First-principles data

CaFe0.25Mg0.75Si2O6 (C2/c, #15), random alloy by hybrid DFT (HSE06) → calculated band gap 3.88 eV
AgIn0.35Ga0.65Te2 (I-42d, #122), random alloy by hybrid DFT (HSE06) → calculated band gap 1.13 eV
orthorhombic silver(III) oxide (Fdd2, #43) by DFT (r2SCAN) → calculated band gap 0.71 eV
CdSTe (Te fraction 0.75) (P63mc, #186), random alloy by hybrid DFT (HSE06) → calculated band gap 1.47 eV